Calculated properties

When beta-NaFeO2-type MgSnN2 is calculated with GGA-PBE, the E_f is -0.33 eV per atom.

We ran HSE06 on CaMnSi [P4/nmm] and found that its calculated band-gap energy is 0.41 eV.

We ran r2SCAN+rVV10 on PdBr2 [R-3m] and found that its largest atomic magnetic moment is 1.12 Bohr magnetons, its Js is 0.00 T and its energy gain of the FM state over the most stable alternative spin configuration is -28 meV per magnetic atom.

We ran r2SCAN+U on Zn4MnO5 [P3m1] and found that its E_f is -1.75 eV per atom.

We ran HSE06 on Li2WSiO6 [R3] and found that its calculated band-gap energy is 4.56 eV.

When Ta3WMoC4 [R3m] is calculated with GGA-PBE, the E_f is -0.41 eV per atom.

When K2BaSiS4 [I-42m] is calculated with HSEsol, the E_f is -1.47 eV per atom.

When ZnSe2·5H2O [P2_1] is calculated with r2SCAN+rVV10, the calculated band-gap energy is 1.92 eV.

When CaMnAsF [P4/nmm] (transition: Néel) is calculated with r2SCAN fit to orders, the Curie-Weiss temperature from energy mapping is -2522 K.

When Na2CoO3 [Cmc2_1] is calculated with r²SCAN, the average volume per atom is 14.0 Å3/atom.

When La2O2Te [I4/mmm] is calculated with GGA-PBE, the density is 6.42 g/cc, the formation energy with respect to competing phases is -184 meV per atom and the E_coh is 6.43 eV per atom.

When K5Ni2O6 [C2/m] is calculated with r²SCAN, the density is 2.73 g/cc, the formation energy with respect to competing phases is 139 meV per atom and the E_coh is 3.55 eV per atom.